DFT results

crystal; space group; method; remark; computed band gap [eV]
BaYAgS3; C2/m; HSE06; -; 1.87
Ba2SmTaO6; Pn-3; HSE06; 4f levels left out; 4.96